Computed values

HISS gives the (11-20) facet of NaIrS2 (No. 164) (5.4 Å film) (remark: doubtful: it includes the strain energy of another functional's geometry) a surface formation energy of 1.44 J m-2.